Sr3(BO3)P (space group P6_3/mmc, no. 194) by r2SCAN+rVV10 -> shear modulus 43 GPa, modulus of elasticity 104 GPa
MnSnAs2 (space group I-42d, no. 122) by r2SCAN -> shear modulus 23 GPa, modulus of elasticity 60 GPa
L21 Ni2MnSb by r2SCAN -> shear modulus 29 GPa, modulus of elasticity 81 GPa
half-Heusler TaIrSn by r2SCAN -> shear modulus 83.8 GPa, modulus of elasticity 220 GPa